Computed values

| crystal | symmetry | system | method | remark | result |
|---|---|---|---|---|---|
| rutile germanium dioxide | - | vacancy-assisted diffusion of substitutional fluorine on oxygen sites, path: the lowest for long-range travel, charge +1 | DD-r2SCAN | not checked against measurements | migration barrier 3.83 eV |
| t-Hf0.5Zr0.5O2:Mg (P42/nmc) with 3.12% Mg on the cation sublattice and 1.56% charge-compensating V_O on the O sublattice | - | epitaxially strained to the (111) plane of the polar phase at -1% biaxial strain, in its own lowest-energy orientation, single Zr16Hf15MgO63 SQS | HSE06 on r2SCAN+rVV10 geometries | not checked against measurements; the tetragonal cell is distorted, and is tetragonal only on average | calculated band gap (counting any defect levels) 5.7 eV |
| crystalline germanium (Fd-3m) with 2.0×10²⁰ cm⁻³ of indium impurities occupying 0.463% of the lattice sites | - | periodic array of neutral dopants, at the undoped r2SCAN lattice, conduction band edge taken at L | r2SCAN | not checked against measurements | change from spin-orbit coupling in the Fermi level's depth in the band (undoped host with as many holes in rigid bands) 0.084 eV |
| clean Ru(0001) | - | reaction MoO2Cl2 → MoOCl* + O* + Cl* (in which further bonds part too), cell footprint 1.01 nm², gas pressure set to 10 Pa | transition-state theory on rev-vdW-DF2//r2SCAN+rVV10 | this method missed its lab check on sticking probabilities; a higher saddle may lie on the way; the adsorbed molecule has a nearly broken bond; the saddle may be that of another motion; with estimated vibrations | log10 of the rate constant of the reaction from the adsorbed state in s⁻¹ (250 °C) 7.6 |
| rutile (titanium dioxide) | - | copper atom occupying a titanium lattice site (Cu_Ti) | r2SCAN | the spin is unsure | unpaired electrons (charge -1) 2; unpaired electrons (charge -2) 1; unpaired electrons (charge -3) 0.0; local moment on the Cu atom (charge -1, in its PAW sphere) 0.97 μB; local moment on the Cu atom (charge -2, in its PAW sphere) 0.67 μB |
| gaseous BiI | - | name: bismuth monoiodide | r2SCAN-D4//ωB97X-D3(BJ) | not checked against measurements; probably a little low, as the bonds to iodine come out too short | vertical electron affinity 1.47 eV |
| H-covered Si(001)-2×1, with its top two layers of Ge | - | reaction H* + H* → H2(g) (recombinative desorption) at neighbouring atoms of two dimers in one row (Ge-H and Ge-H), 2.36 nm² cell | rev-vdW-DF2//r2SCAN+rVV10 | not checked against measurements | reaction energy (to the separated products) 1.26 eV; reaction energy (to the adsorbed products, before desorption) 1.38 eV; desorption energy of the gaseous product -0.12 eV |
| (110) face of molybdenum with 0.5 monolayer of atomic oxygen in a (2×1) superstructure on threefold-coordinated hollow sites | - | reaction H2 → H* + H* (dissociative adsorption), 1.12 nm² surface cell | rev-vdW-DF2//r2SCAN+rVV10 | r2SCAN+rVV10 missed its lab check on barriers | activation barrier (from the adsorbed state) 0.04 eV; transition-state energy (relative to the separated reactants) 0.01 eV; reverse barrier 0.78 eV; overall barrier (largest rise from any state to a later one) 0.04 eV |
| CH3CHC/Rh(211) | - | - | optB88-vdW//rev-vdW-DF2 | the same calculation in rev-vdW-DF2 missed its lab check | formation energy (against CH4(g) and H2(g)) 1.99 eV |
| clean Cu(111) | - | ordered monolayer of the carboxylic acid C12H25NO2 (R-COOH → RCOO* + ½ H2, R = 11-aminoundecyl), areal density 4.55 nm⁻², 1-molecule supercell | r2SCAN+rVV10 on rev-vdW-DF2 geometries | not checked against measurements | reaction energy per molecule (from the uncoated surface and the gas, negative if favourable) -1.80 eV; work function of the uncoated surface 4.94 eV |
| clean (001)-oriented monoclinic HfO2 surface | - | Cl atom (bonded to Hf of the surface) of reacted MoO2Cl2 (split into ClMoO2 (on Hf and O) and Cl (on Hf)), adsorption density 0.95 nm⁻² | r2SCAN ΔSCF on r2SCAN+rVV10 geometries | its lab check passed, but had no case like this; the surface is metastable, as it has a lower form; other products may be lower | core-level Cl 2p3/2 binding energy (from the vacuum level of the adsorbate-free surface, calibrated to one measured line) 203.53 eV |
| asymmetric 77° grain boundary (3 -1 0)/(1 1 0) in δ-Ni2Si | - | - | LAK + Landauer transport | the same calculation in r2SCAN missed its lab check on pure metals' clean boundaries; may depend on the cell's size; may not be converged | specific resistance 1.48 fΩ m²; mean electron reflection probability (incident from the (3 -1 0) grain) 48.4 %; mean electron reflection probability (incident from the (1 1 0) grain) 50.4 %; Landauer conductance per area 0.3330 ×10¹⁵ S/m² |
| α-quartz SiO2 | P3221 | Al on Si's site next to C on O's site, charge +1 | r2SCAN | such values missed their lab check | initial-state Si 2p binding-energy shift from the perfect crystal (one atom 3.9 Å from the defect's centre) 1.45 eV; initial-state Si 2p binding-energy shift from the perfect crystal (one atom 4.0 Å from the defect's centre) 1.37 eV; initial-state O 1s binding-energy shift from the perfect crystal (one atom 4.4 Å from the defect's centre) 1.18 eV |
| In-for-N substitution in a suspended h-BN monolayer | - | - | r2SCAN+rVV10 | not checked against measurements | formation energy when neutral (from solid In and N2 gas) 8.81 eV |
| (001)-oriented polar orthorhombic Hf0.5Zr0.5O2 (space group Pca2_1) between short-circuited (110)-oriented platinum electrodes | - | 8 cation planes thick, ordered alloy, fcc Pt strained to fit the film, abrupt single-domain model, polarization counted from cubic fluorite, at the interface that the polarization points away from | r2SCAN+rVV10 | not checked against measurements; the electrode is strained by up to 5.7%; an electrode reconstructed | distance from the film's outermost cations to the electrode's first plane 2.86 Å; buckling of the electrode's first plane 0.56 Å; Bader charge of the nearer half of the electrode 1.21 e/nm²; mean Bader charge of the film's outermost O -1.10 e; greatest height of the film's O beyond its outermost cations 1.34 Å |
| hydroxylated bixbyite Y2O3(111), with 3.1 bridging OH per nm² | - | surface O atom (bonded to H and 3 Y; 0.1 Å below the surface's top heavy atom; one of 3 alike) | PBEsol ΔSCF on r2SCAN+rVV10 geometries | its lab check passed, but had no case like this | core-level O 1s binding energy (from the vacuum level, calibrated to one measured line) 535.97 eV; core-level O 1s binding-energy shift (relative to the substrate's own line) 2.82 eV |
| wurtzite gallium nitride | P6_3mc | nitrogen self-interstitial paired with an aluminum atom occupying a gallium lattice site (N_i–Al_Ga), charge +1, spin 1, about Cs symmetry, nucleus: Al with 4 N at 1.85 to 1.90 Å, part of the defect, 2.69 Å from the atom with the most spin | DD-PBE0 on HSE06 geometries | the isotropic part lacks core polarization | isotropic ²⁷Al hyperfine coupling a 27.6 MHz; axial ²⁷Al hyperfine coupling b (A∥ = a + 2b) 4.30 MHz |
| CH(ads) → C(ads) + H(ads) over Si-terminated Mo5Si3 (110) | - | - | harmonic transition-state theory on rev-vdW-DF2 | this method missed its lab check on barriers | log10 of the forward rate constant in s⁻¹ (200 °C) -2.2; log10 of the forward rate constant in s⁻¹ (300 °C) 0.5; log10 of the forward rate constant in s⁻¹ (400 °C) 2.3; log10 of the backward rate constant in s⁻¹ (300 °C, per site at unit coverages) 5.6 |
| the gas-phase reaction Nb(NMe2)5 + SiH4 → NbH(NMe2)4 + SiH3(NMe2) | - | - | CCSD(T)//PBE0-D3(BJ) | not checked against measurements | reaction enthalpy at 298 K 26.7 kJ/mol |
| ZnInGaO4 | R3m | Li on Ga's site, ordered model, charge -2, no free-carrier scattering, 1e20 defects/cm³ | PBEsol (partly with r2SCAN force constants) + T-matrix and Boltzmann transport | the same calculation in r2SCAN missed its lab check on dopants that give free carriers; the real, disordered material conducts heat much less well | mean phonon-defect scattering rate from the mass change alone (0.5 THz) 0.0049 ns⁻¹; mean phonon-defect scattering rate from the mass change alone (1 THz) 0.072 ns⁻¹; mean phonon-defect scattering rate from the mass change alone (1.5 THz) 0.36 ns⁻¹; mean phonon-defect scattering rate from the mass change alone (2 THz) 0.95 ns⁻¹; mean phonon-defect scattering rate from the mass change alone (3 THz) 2.0 ns⁻¹; mean phonon-defect scattering rate from the mass change alone (4 THz) 6.1 ns⁻¹ |
| gaseous Ti(SiMe3)Cl3 | - | name: trichloro(trimethylsilyl)titanium | binary-encounter-Bethe (BEB) theory on Hartree-Fock orbitals with an ωB97M-V threshold | not checked against measurements; Hartree-Fock's electronic state may differ from DFT's | electron-impact ionization rate coefficient (Maxwellian electrons, kT = 2 eV) 4.2e-16 m³/s; electron-impact ionization rate coefficient (Maxwellian electrons, kT = 3 eV) 3.8e-15 m³/s; electron-impact ionization rate coefficient (Maxwellian electrons, kT = 5 eV) 2.8e-14 m³/s; electron-impact ionization rate coefficient (Maxwellian electrons, kT = 10 eV) 1.6e-13 m³/s |
| gas-phase reaction AlH2(CH3CH(CH3)O) → AlH2(CH3CHO) + CH3 | - | - | a collision-limit estimate on CCSD(T)//PBE0-D3(BJ) with Lindemann falloff | not checked against measurements | log10 of an upper bound on the rate constant in s⁻¹ (300 °C, in 100 Pa of N2) -13.1 |
| NH adlayer on the Si-terminated NiSi2(111) surface | - | surface cell area 1.15 nm² | rev-vdW-DF2 | - | work function (0.9 per nm²) 4.59 eV; mean Bader charge per adsorbate (0.9 per nm²) -1.28 e |
| gallium-doped wurtzite Al0.75Sc0.25N (8.33% of cation sites) | - | fully relaxed, single Al32Sc12Ga4N48 SQS | r2SCAN+rVV10 | - | longitudinal sound speed along c at open circuit 9.09 km/s |